| Crystal | Case | Method | Remark | Result |
|---|---|---|---|---|
| reaction Ti(N(CH3)2)(Cp)* → Ti(Cp)* + N(CH3)2* on Al-terminated Al3Ti(110) | - | rev-vdW-DF2 | this method puts whole depositions too far uphill | energy of reaction with all species adsorbed separately -0.03 eV |
| scission of surface-bound CHCHCCH into surface-bound CHCHC and CH on the Al termination of θ-CuAl$_{2}$(001) | - | rev-vdW-DF2 | not checked against measurements | energy of reaction with all species adsorbed separately -0.38 eV |
| CHCHCHCHC* fragmentation step giving CHCHCHC* + CH* on an Rh(111) slab | - | optB88-vdW//rev-vdW-DF2 | not checked against measurements | energy of reaction with all species adsorbed separately 0.15 eV |
| amorphous Zr2Al2O7 | reaction Al-O + HF → Al-F + H-O of one molecule with one Al-O bond, at one 1.84 Å bond picked for a low transition state, with the attacked Al bonded to 5 O, and the leaving O to 2 Al and 1 Zr at angles of 99° and 106° to the bond | r²SCAN+rVV10 | this method missed its lab check on reaction energies; a learned potential made the glass; other bonds change too; the search is unsure in glasses with a metal; the molecule falls apart with no barrier; the attacked bond doesn't fully break | reaction energy relative to the gas-phase molecule and the pristine glass (negative = exothermic) -1.30 eV |
| elementary step SiCl(CH3)2* + * → SiClCH3* + CH3* on Ir(111) | - | r²SCAN+rVV10//rev-vdW-DF2 | not checked against measurements | energy of reaction with all species adsorbed separately -0.38 eV |
| SiHI* decomposition to SiH* + I* on the Si termination of C49-TiSi$_{2}$(021) in the a < c < b cell setting | - | rev-vdW-DF2 | not checked against measurements | energy of reaction with all species adsorbed separately -0.79 eV |
| non-crystalline SiO$_{2}$ with 4.1 surface OH groups per square nanometer | reaction OH* + ethanedithiol → C2H5S2* + H2O (ethanedithiol = 1,2-ethanedithiol), cell footprint 1.45 nm² | r²SCAN+rVV10 | not checked against measurements; one patch of a glass that a learned potential made; the slab has a lower form | reaction energy from the separated reactants to the adsorbed products -0.23 eV; ΔE$_{rxn}$ (separated reactants → separated products) 0.45 eV; E(separated products) − E(separated reactants), with the surface annealed 0.28 eV; energy required to desorb the gaseous product 0.68 eV |
| *Si$_{2}$Cl$_{6}$ → *SiCl$_{2}$SiCl$_{3}$ + *Cl on Mo$_{3}$Si(110) (Si-terminated) | - | optB88-vdW//rev-vdW-DF2 | not checked against measurements | energy of reaction with all species adsorbed separately -1.33 eV |
| splitting of surface-bound SiCl into adsorbed chlorine and silicon atoms on Mo(111) | - | rev-vdW-DF2 | not checked against measurements | energy of reaction with all species adsorbed separately -1.30 eV |
| OH-terminated a-WO$_{3}$ (4.1 OH/nm²) as a model for tungsten native oxide | reaction O-H* + MoO2Cl2 → O-MoO2Cl* + HCl, cell footprint 1.46 nm² | r²SCAN+rVV10 | not checked against measurements; one patch of a glass that a learned potential made; other bonds change too | reaction energy from the separated reactants to the adsorbed products -0.43 eV; ΔE$_{rxn}$ (separated reactants → separated products) 0.01 eV; energy required to desorb the gaseous product 0.44 eV |
| elementary step Ta(NH)Br$_{3}$* → Ta(NH)Br$_{2}$* + Br* on the N-terminated (10$\bar{1}$1) surface of ε-phase TaN | - | optB88-vdW//rev-vdW-DF2 | this method puts whole depositions too far uphill | energy of reaction with all species adsorbed separately -1.17 eV |
| the reaction Al(C2H5)2Cl* → Al(C2H5)Cl* + C2H5* on Al-terminated RuAl(100) | - | rev-vdW-DF2 | this method puts whole depositions too far uphill | energy of reaction with all species adsorbed separately 0.38 eV |
| reaction Hdmpd* → dmpd* + H* on Ru(0001) | Hdmpd: 2,4-dimethyl-1,3-pentadiene, dmpd: 2,4-dimethylpentadienyl | RPBE//rev-vdW-DF2 | not checked against measurements | energy of reaction with all species adsorbed separately -0.37 eV |
| the reaction SiBr2Cl2* → SiBr2Cl* + Cl* on Si-terminated hexagonal MoSi2(10-11) | - | optB88-vdW//rev-vdW-DF2 | not checked against measurements; the surface itself rearranges | energy of reaction with all species adsorbed separately -0.85 eV |
| surface reaction CCHCHC* + O* ⟶ CCHCC* + OH* on the Co(0001) slab | - | RPBE//rev-vdW-DF2 | not checked against measurements | energy of reaction with all species adsorbed separately 0.68 eV |
| the reaction AlH2(Cp)* → AlH(Cp)* + H* on Al/Rh-terminated RhAl(110) | - | optB88-vdW//rev-vdW-DF2 | this method puts whole depositions too far uphill | energy of reaction with all species adsorbed separately 0.01 eV |